Simulation summary

Compound	Symmetry	System	Theory	Directionally averaged lattice thermal conductivity κ_L at 600 K from the r2SCAN phonon BTE [W/m·K]	Lattice contribution to the thermal conductivity along the least conducting axis at 600 K, calculated by solving the BTE with the r²SCAN functional [W/m·K]	κ_L anisotropy (max/min) at 600 K from the r²SCAN phonon BTE	Mean phonon Γ/ω at 600 K (r2SCAN BTE) [%]	Ratio of coherence conductivity κ_c to total lattice thermal conductivity κ_L at 600 K (BTE with the r2SCAN functional) [%]
Sr2Sn	Pnma	temperature: 600	Boltzmann equation in r²SCAN	0.59	0.58	1.04	4.60	27.00